Calculated properties

* FHO (P2$_1$2$_1$2$_1$, #19): r2SCAN+D3(BJ) mean atomic volume 8.8 Å³/atom
* Zr3Nb3Ir2 (Pmm2), +2.25% shear strain between [100] and [001]: SOGGA11 electronic DOS in a window of about ±0.2 eV centered on the Fermi energy 0.860 states/eV per atom
* Pd$_2$Si (P$\bar{6}$2m, #189), -2% (10$\bar{1}$0) biaxial strain: PET-OMAD-S (machine-learned potential) total energy per atom referenced to zero strain 6.283 meV/atom, mean in-plane stress σ$_∥$ (positive = tensile) -3.902 GPa
* PtPdCdIn (Pmmm): vdW-DF-cx (remark: doubtful: it includes the strain energy of another functional's geometry) heat of formation -0.43 eV atom⁻¹